DFT results

## unterminated a-Al$_2$O$_3$ slab, etch step *AlBr2 + HBr(g) → *AlBr2-Br + H (on 1 Br) (HBr splitting its H-Br bond; once the site has reacted with 2 HBr), at a site with one Al that starts bonded to O at 1.70, O at 1.78, O at 1.83 and Br at 2.29 Å, 1.11 nm² cell
r2SCAN+rVV10 results
remark: one patch of a glass that a learned potential made; the path only exchanges a proton, and ends with the molecule whole; the reference surface relaxed to a lower form; the site starts with other ligands than the equation's; charges from the smooth valence density
Bader charge Q$_B$ (reacting O, TS): -1.65 e
Bader charge Q$_B$ (reacting Al, TS): 2.44 e
Bader charge Q$_B$ (reacting Br, TS): -0.48 e
Bader charge Q$_B$ (reacting H, TS): 0.28 e

## low quartz SiO$_2$(0001) with 9.7 F per square nanometre, etch step (*O)SiF3 + Cl(g) → *O• + SiClF3(g) (Cl• breaking the last Si-O back bond, from the Si side; once the site has reacted with 1 HF), 1.44 nm² cell
r2SCAN+rVV10 results
Bader charge of the reacting O atom in the activated complex: -1.10 e
Bader charge of the reacting Si atom in the activated complex: 3.34 e
Bader charge of the reacting Cl atom in the activated complex: -0.68 e